Calculations on substitutional Ag on the C site (AgC) in 4H-silicon carbide (4H, hexagonal carbon site, +3 charge state, defect density 1e20 cm⁻³, electron-phonon scattering neglected) with HSE06 (partly with r2SCAN force constants) + T-matrix and Boltzmann transport (remark: the same calculation in r2SCAN missed its lab check on dopants that give free carriers; the defect's scattering is probably a little low; from a small supercell, whose images affect the defect strongly) yield a mode-averaged phonon-defect scattering rate at 2 THz with only the interatomic force constants (IFCs) perturbed of 3.7 ns⁻¹, a mode-averaged phonon-defect scattering rate at 3 THz with only the interatomic force constants (IFCs) perturbed of 450 ns⁻¹, a mode-averaged phonon-defect scattering rate at 4 THz with only the interatomic force constants (IFCs) perturbed of 130 ns⁻¹, a mode-averaged phonon-defect scattering rate at 6 THz with only the interatomic force constants (IFCs) perturbed of 32 ns⁻¹, a mode-averaged phonon-defect scattering rate at 8 THz with only the interatomic force constants (IFCs) perturbed of 110 ns⁻¹ and a mode-averaged phonon-defect scattering rate at 12 THz with only the interatomic force constants (IFCs) perturbed of 120 ns⁻¹.
Calculations on Se on C's site in C in Fd-3m (neutral, 1e20 defects/cm³) with HSE06 (partly with r2SCAN force constants) + T-matrix and Boltzmann transport (remark: the same calculation in r2SCAN missed its lab check; from a small supercell, whose images affect the defect strongly; rough, as an atom is too loosely held to be harmonic; rough, as it relaxed to another structure than r2SCAN's; that move may be an artifact of one k-point; rough, as its distortion may be an artifact of one k-point) yield a mode-averaged phonon-defect scattering rate at 4 THz with only the interatomic force constants (IFCs) perturbed of 49 ns⁻¹, a mode-averaged phonon-defect scattering rate at 6 THz with only the interatomic force constants (IFCs) perturbed of 43 ns⁻¹, a mode-averaged phonon-defect scattering rate at 8 THz with only the interatomic force constants (IFCs) perturbed of 88 ns⁻¹, a mode-averaged phonon-defect scattering rate at 12 THz with only the interatomic force constants (IFCs) perturbed of 130 ns⁻¹, a mode-averaged phonon-defect scattering rate at 16 THz with only the interatomic force constants (IFCs) perturbed of 120 ns⁻¹ and a mode-averaged phonon-defect scattering rate at 24 THz with only the interatomic force constants (IFCs) perturbed of 130 ns⁻¹.
With r2SCAN + T-matrix and Boltzmann transport, we obtain for substitutional As on the Ga site (AsGa) in alpha-gallium oxide in R$\bar{3}$c, rhombohedral (1×10²⁰ cm⁻³ of defects in the +2 charge state, neglecting phonon-carrier scattering) (remark: this method missed its lab check on dopants that give free carriers; the defect's scattering is probably a little low) a mode-averaged phonon-defect scattering rate at 1.5 THz with only the interatomic force constants (IFCs) perturbed of 0.53 ns⁻¹, a mode-averaged phonon-defect scattering rate at 2 THz with only the interatomic force constants (IFCs) perturbed of 2.2 ns⁻¹, a mode-averaged phonon-defect scattering rate at 3 THz with only the interatomic force constants (IFCs) perturbed of 22 ns⁻¹, a mode-averaged phonon-defect scattering rate at 4 THz with only the interatomic force constants (IFCs) perturbed of 61 ns⁻¹, a mode-averaged phonon-defect scattering rate at 6 THz with only the interatomic force constants (IFCs) perturbed of 48 ns⁻¹ and a mode-averaged phonon-defect scattering rate at 8 THz with only the interatomic force constants (IFCs) perturbed of 84 ns⁻¹.
With HSE06 (partly with r2SCAN force constants) + T-matrix and Boltzmann transport, we obtain for O in an interstitial position (O$_{\mathrm{i}}$) in AlN (aluminum nitride) (defect charge +1, spin moment 1 μ$_{B}$, 1×10²⁰ defects per cm³, phonon-electron scattering not included) (remark: the same calculation in r2SCAN missed its lab check on dopants that give free carriers; the defect's scattering is probably a little low; leaves out scattering by the defect's spin or reorientation) a mode-averaged phonon-defect scattering rate at 2 THz with only the interatomic force constants (IFCs) perturbed of 0.27 ns⁻¹, a mode-averaged phonon-defect scattering rate at 3 THz with only the interatomic force constants (IFCs) perturbed of 1.7 ns⁻¹, a mode-averaged phonon-defect scattering rate at 4 THz with only the interatomic force constants (IFCs) perturbed of 7.1 ns⁻¹, a mode-averaged phonon-defect scattering rate at 6 THz with only the interatomic force constants (IFCs) perturbed of 98 ns⁻¹, a mode-averaged phonon-defect scattering rate at 8 THz with only the interatomic force constants (IFCs) perturbed of 100 ns⁻¹ and a mode-averaged phonon-defect scattering rate at 12 THz with only the interatomic force constants (IFCs) perturbed of 60 ns⁻¹.